Calculated properties

Formula, Symmetry, Theory, Result
TlMgGaF6, Imma, HSE06, theoretical direct band gap 6.73 eV; theoretical band gap with SOC 6.38 eV; theoretical smallest direct gap including spin–orbit coupling (SOC) 6.40 eV
Rb2MgTe2O6, R-3m, HSE06, theoretical direct band gap 5.17 eV; theoretical band gap with SOC 5.12 eV; theoretical smallest direct gap including spin–orbit coupling (SOC) 5.16 eV
Ta2O9Se2, P2_1/c, HSE06, theoretical direct band gap 4.71 eV; theoretical band gap with SOC 4.58 eV; theoretical smallest direct gap including spin–orbit coupling (SOC) 4.60 eV
Ba2BN2Cl, R-3m, HSE06, theoretical direct band gap 4.02 eV; theoretical band gap with SOC 3.33 eV
CdNaKO2, C2/c, HSE06, theoretical direct band gap 2.53 eV; theoretical band gap with SOC 2.53 eV
Sn2PtPdZr2, Pm, HSE06, theoretical direct band gap 0.95 eV; theoretical band gap with SOC 0.79 eV; theoretical smallest direct gap including spin–orbit coupling (SOC) 0.87 eV
ordered Sn0.5Ge0.5Se, P2_1/m, HSE06, theoretical direct band gap 1.30 eV; theoretical band gap with SOC 0.97 eV; theoretical smallest direct gap including spin–orbit coupling (SOC) 1.29 eV
LaCaLiS3, Pnma, r2SCAN, theoretical direct band gap 2.25 eV